## first transition state in the aqueous cleavage of the Si-N bond of Si(NH2)3-NHSiH3 (a cluster model of silicon nitride) by two HF, 3 further explicit waters, etchant at 1 mol/L, its parts already together, associative path; at this point: Si-F forms
ωB97M-V/SMD//B3LYP-D4 results
WBI(Si–N_leaving): 0.81
central Si atomic charge (IAO): 1.76 e
IAO charge q(N) of the leaving atom: -1.18 e
Si-F WBO (bond being formed): 0.12

## the first transition state in the aqueous cleavage of the Si-N bond of SiF3-NHSiH3 (a cluster model of silicon nitride) by NH2O⁻, 3 further explicit waters, etchant at 1 mol/L, associative path; at this point: Si-N forms and H transfer
ωB97M-V/SMD//B3LYP-D4 results
WBI(Si–N_leaving): 0.97
central Si atomic charge (IAO): 1.94 e
IAO charge q(N) of the leaving atom: -1.38 e
Si-N WBO (bond being formed): 0.20

## first intermediate in the wet etching of silicon nitride by HF2⁻(aq), modeled as Si-N bond breaking in the Si(NH2)(OH)2-N(SiH3)2 cluster, 3 further explicit waters, etchant at 1 mol/L, associative path; at this point: adduct
ωB97M-V/SMD//B3LYP-D4 results
WBI(Si–N_leaving): 0.70
central Si atomic charge (IAO): 1.84 e
IAO charge q(N) of the leaving atom: -1.34 e
Wiberg bond order of the new Si–F bond: 0.49

## the first transition state in the aqueous cleavage of the Si-N bond of Si(NH2)F2-N(SiH3)2 (a cluster model of silicon nitride) by water (helped by H3PO4), 3 further explicit waters, etchant at 1 mol/L, associative path; at this point: Si-O forms
ωB97M-V/SMD//B3LYP-D4 results
WBI(Si–N_leaving): 0.77
central Si atomic charge (IAO): 1.91 e
IAO charge q(N) of the leaving atom: -1.34 e
Si-O WBO (bond being formed): 0.13

## fifth transition state in the aqueous cleavage of the Si-N bond of Si(NH2)3-N(SiH3)2 (a cluster model of silicon nitride) by H2SO4, 3 further explicit waters, etchant at 1 mol/L, its parts already together, associative path; at this point: 2 H transfers
ωB97M-V/SMD//B3LYP-D4 results
WBI(Si–N_leaving): 0.45
central Si atomic charge (IAO): 1.70 e
IAO charge q(N) of the leaving atom: -1.09 e

## second transition state in the aqueous cleavage of the Si-N bond of Si(NH2)2F-NH2 (a cluster model of silicon nitride) by water, 3 further explicit waters, in pure water, associative path; at this point: 3 H transfers
ωB97M-V/SMD//B3LYP-D4 results
WBI(Si–N_leaving): 0.68
central Si atomic charge (IAO): 1.79 e
IAO charge q(N) of the leaving atom: -0.99 e

## fourth intermediate in the aqueous cleavage of the Si-N bond of Si(NH2)2(OH)-NHSiH3 (a cluster model of silicon nitride) by acid hydrolysis with H3O⁺, 3 further explicit waters, etchant at 1 mol/L, associative path; at this point: adduct
ωB97M-V/SMD//B3LYP-D4 results
WBI(Si–N_leaving): 0.43
central Si atomic charge (IAO): 1.78 e
IAO charge q(N) of the leaving atom: -0.93 e

## the second intermediate in the aqueous cleavage of the Si-N bond of Si(NH2)3-NHSi(NH2)3 (a cluster model of silicon nitride) by water (helped by H3PO4), 3 further explicit waters, etchant at 1 mol/L, associative path; at this point: adduct
ωB97M-V/SMD//B3LYP-D4 results
WBI(Si–N_leaving): 0.66
central Si atomic charge (IAO): 1.72 e
IAO charge q(N) of the leaving atom: -1.20 e
Wiberg bond order of the new Si–O bond: 0.56

## first transition state in the aqueous cleavage of the Si-N bond of Si(NH2)2(OH)-NHSiH3 (a cluster model of silicon nitride) by F⁻, 3 further explicit waters, etchant at 1 mol/L, associative path; at this point: Si-F forms
ωB97M-V/SMD//B3LYP-D4 results
WBI(Si–N_leaving): 0.76
central Si atomic charge (IAO): 1.79 e
IAO charge q(N) of the leaving atom: -1.19 e
Si-F WBO (bond being formed): 0.12

## first Si-N hydrolysis intermediate (silicon nitride cluster model Si(NH2)F2-NH2, H3PO4-assisted, aqueous), 3 further explicit waters, etchant at 1 mol/L, associative path; at this point: adduct
ωB97M-V/SMD//B3LYP-D4 results
WBI(Si–N_leaving): 0.44
central Si atomic charge (IAO): 1.92 e
IAO charge q(N) of the leaving atom: -0.78 e
Wiberg bond order of the new Si–O bond: 0.66

## third intermediate in the aqueous cleavage of the Si-N bond of Si(OSiH3)2(NH2)-NHSiH3 (a cluster model of silicon oxynitride) by water (helped by H3PO4), 3 further explicit waters, etchant at 1 mol/L, associative path; at this point: adduct
ωB97M-V/SMD//B3LYP-D4 results
WBI(Si–N_leaving): 0.47
central Si atomic charge (IAO): 1.78 e
IAO charge q(N) of the leaving atom: -0.93 e

## the second intermediate in the aqueous cleavage of the Si-N bond of Si(NH2)(OH)2-NHSiH3 (a cluster model of silicon nitride) by water (helped by H3PO4), 3 further explicit waters, etchant at 1 mol/L, associative path; at this point: adduct
ωB97M-V/SMD//B3LYP-D4 results
WBI(Si–N_leaving): 0.69
central Si atomic charge (IAO): 1.81 e
IAO charge q(N) of the leaving atom: -1.16 e